First-principles data

According to r²SCAN, Mn₃Pd₂ (space group No. 71) has a largest local moment of 4.06 Bohr magnetons, a magnetization of 0.00 T, a spin polarization ratio at the Fermi energy (absolute value) of 0.00 % and a lowest energy among non-FM spin configurations, referenced to FM of -208 meV per magnetic atom.
According to r²SCAN, AcFeNiGe2 (space group I-4m2) has a total magnetic moment per atom of 0.00 μB/atom.